First-principles data

Formula; Space group; System; Method; Remark; Result
bulk W; Im-3m; etch reaction W(s) + 3 CO(g) → W(CO)3(g); r2SCAN+rVV10; not checked against measurements; overall reaction energy, normalized per atom removed 1.36 eV
a Ga vacancy with added H near the interface of Si3N4 on the polar faces of Al0.25Ga0.75N; -; 3.2 Å into the Al0.25Ga0.75N from interface 1, the metal face, (0001), of Al0.25Ga0.75N against Si3N4; r²SCAN; "one site in one model; not checked against measurements"; energy of reaction for passivation, with the atomic chemical potential fixed by H2 molecules and E_F at the centre of the Al0.25Ga0.75N band gap (negative if energy is released) -2.59 eV
CHCHCHCHCHCCHCH adsorbed on Al/Cu-terminated η2-CuAl (001) (b < c < a axis convention); -; -; rev-vdW-DF2; -; "total net Bader charge summed over the adsorbate atoms -3.09 e; ΔΦ (after minus before adsorption) at one adsorbate per 1.23 nm² 0.10 eV; upper end of the adsorbate's harmonic vibrational spectrum 3036 cm-1"
Co substituting for Si at the (113) twin boundary in C54 TiSi2; -; 2.79 solute atoms per nm², with a the shortest axis and c the longest; r²SCAN; the solute changed the boundary's structure; "d_min(Co-Si) 2.24 Å; d_min(Co-Ti) 2.58 Å; Bader charge on the cobalt solute -0.98 e; dilation normal to the GB plane relative to the clean GB -0.18 Å"
the gas-phase protolysis Rh(C2H4)2Cp + HBr → Rh(C2H4)2Br + CpH; -; -; transition-state theory with Eckart tunneling on r2SCAN-D4//ωB97X-D3(BJ); the same calculation in ωB97M-V missed its lab check on rates; "log10 of the bimolecular rate constant in cm³/(molecule·s) at 100 °C (high-pressure limit) -22.6; log10 of the bimolecular rate constant in cm³/(molecule·s) at 200 °C (high-pressure limit) -20.7; log10 of the bimolecular rate constant in cm³/(molecule·s) at 300 °C (high-pressure limit) -19.5; log10 of the bimolecular rate constant in cm³/(molecule·s) at 400 °C (high-pressure limit) -18.6"
MoP; P-6m2; free-standing 0.65 nm thick (11-20) film, 4 atomic layers, with 5.6 Cl atoms/nm² adsorbed in an ordered layer on the top face; r²SCAN; "not checked against measurements; magnetic here, unlike the bulk, perhaps spuriously; the adsorbed atoms are so close that they probably repel and overlap"; E_ads per Cl atom (vs. ½ Cl2, negative = exothermic, ZPE excluded) -2.69 eV
amorphous Ga2O3; -; O atom (bonded to 3 Ga at 1.79 to 1.92 Å), defect-free, quenched sample 5; r2SCAN with semicore states; "such values missed their lab check; a learned potential made the glass"; nuclear quadrupole coupling constant C_Q of ¹⁷O 4.54 MHz
grain boundary diffusion of Al along the Σ5 (310)[001] symmetric tilt grain boundary in fcc Rh; -; -; GGA-PBEsol; the same calculation in r2SCAN missed its lab check; solute segregation energy from the preferred site in bulk rhodium (negative for binding) -0.21 eV
aqueous conversion of [LaF2(OH)(H2O)5] (distorted square antiprismatic, singlet) to [LaF2(OH)(H2O)2] (trigonal bipyramidal, singlet); -; water gained or lost referenced to the liquid; LC-ωPBE-D3(BJ)/SMD//B3LYP-D4 with no outer waters; not checked against measurements; ΔG° at 25 °C -34.1 kJ mol⁻¹
α-quartz SiO2(0001) with 9.7 geminal silanols per nm²; -; etch step (*O)2Si(OH)2 + HF(g) + NH3(g) → (*O)2SiF(OH) + H2O(g) + NH3(g) (HF replacing OH, with NH3 as the proton's relay), 1.44 nm² cell; ωB97M-V//r2SCAN+rVV10 with a CCSD(T) cluster correction; "r2SCAN+rVV10 missed its lab check on barriers; a barrierless path may exist; a higher saddle may lie on the way; the saddle covers only a later part of the step; the saddle may be that of another motion"; "barrier height measured from the adsorbed state 0.73 eV; ΔE_TS (relative to the separated reactants) -0.33 eV; effective barrier including desorption, defined as the largest rise from any state to a later state 0.96 eV"
reaction Si2Cl6* → 2 SiCl3* on Si-terminated CoSi2(111) precovered with 0.7 iPr-dad per nm²; -; 1.49 nm² cell, iPr-dad: 1,4-diisopropyl-1,4-diazabutadiene; rev-vdW-DF2; "this method missed its lab check on clean surfaces' barriers; only an estimate, as no saddle converged"; "activation energy (E_a) relative to the adsorbed reactant state 1.17 eV; TS energy vs. gas-phase reactant 0.48 eV"
Si; P6_3/mmc, hexagonal; hexagonal-diamond structure, in tension along [2-1-10], other stresses relaxed; r²SCAN; this method missed its lab check; "ideal tensile strength σ_ideal at the first Cauchy stress maximum 22.3 GPa; normalised ideal strength σ_id/E 0.122"